Computed values

crystal, space group, functional, bulk modulus [GPa]
Hf2VN3, I4/mmm, PET-OMat-S (machine-learned potential), 246
trigonal PtSeTe, No. 156, r2SCAN+rVV10, 58